We ran r2SCAN meta-GGA on NiCr3(SO4)6 in #146 and found that its Ni local moment is -1.79 μ_B.
We ran r2SCAN meta-GGA on Heusler Ni2MnSb in Fm-3m and found that its Ni local moment is 0.20 μ_B and its Mn local moment is 3.86 μ_B.